Crystal & Space group & System & Theory & Remark & Magnetic moment per atom [μB per atom] & measured \\
\hline
Sc-Co compound ScCo2 & Fd-3m, No. 227 & - & vdW-DF-C09 & - & 0.13 & - \\
SrLaFe2O6 & P4/mmm & +2% uniaxial strain along [001], other dimensions held & DFT (PBEsol) & - & 0.64 & - \\
Rh-Cu compound RhCu & P63/mmc, No. 194 & - & DFT (PBEsol) & doubtful & 0.00 & - \\
manganese diboride & P6/mmm, No. 191 & keeping the TiB2 lattice & r2SCAN meta-GGA & - & 1.05 & unstrained MnB2 (AlB2 type, P6/mmm): saturation moment per atom = 0.0633 μB \\